crystal, space group, case, method, result
YCuMnGe2, I-4m2, "under uniaxial strain of +1.5% in the [110] direction, other dimensions fixed", DFT (PBEsol), frequency of the lowest Γ-point optical mode (negative values denote imaginary frequencies) 100.8 cm^-1
SrPdAl3, I4mm, -, DFT-LDA, frequency of the lowest Γ-point optical mode (negative values denote imaginary frequencies) 103.3 cm^-1
InB3As4, Cm, -, MACE-MPA-0 (machine-learned potential), frequency of the lowest Γ-point optical mode (negative values denote imaginary frequencies) 55.64 cm^-1
SnGeO4, Pmmm, -, DFT-LDA, frequency of the lowest Γ-point optical mode (negative values denote imaginary frequencies) 94.65 cm^-1
Ti2SSe3, P-3m1, -, vdW-DF-cx, frequency of the lowest Γ-point optical mode (negative values denote imaginary frequencies) 87.71 cm^-1
BeCd2Hg2Se5, I-4m2, -, PET-OMat-S (machine-learned potential), frequency of the lowest Γ-point optical mode (negative values denote imaginary frequencies) 16.89 cm^-1
LaCu2Ni3, P6/mmm, -, HSE06 hybrid DFT, frequency of the lowest Γ-point optical mode (negative values denote imaginary frequencies) 39.08 cm^-1
CaCl4, P-1, -, r2SCAN meta-GGA, frequency of the lowest Γ-point optical mode (negative values denote imaginary frequencies) 46.22 cm^-1; ε∞ (isotropic average) 3.465; zero-frequency electronic refractive index (directional average) 1.861
IrRhCuSi, F-43m, -, HSE06 hybrid DFT, frequency of the lowest Γ-point optical mode (negative values denote imaginary frequencies) 184.2 cm^-1
Ga5AlP4Sb2, Pmm2, -0.75% (001) biaxial strain, DFT (PBEsol), frequency of the lowest Γ-point optical mode (negative values denote imaginary frequencies) 47.22 cm^-1
RuRhP, F-43m, -, DFT (PBEsol), frequency of the lowest Γ-point optical mode (negative values denote imaginary frequencies) 219.0 cm^-1; electron-phonon coupling constant λ 0.505; electron mean free path at 300 K 5.412 nm
CoAl4, R-3m, -, PET-OMat-S (machine-learned potential), frequency of the lowest Γ-point optical mode (negative values denote imaginary frequencies) 77.13 cm^-1